Simulation summary

[DFT-r2SCAN] tetragonal Y₃ZrRh₄ (space group #123): net magnetic moment μ = 0.0 μ_B/atom
[r²SCAN+rVV10] monoclinic PdGeTe₄ (space group #10): net magnetic moment μ = 0.0 μ_B/atom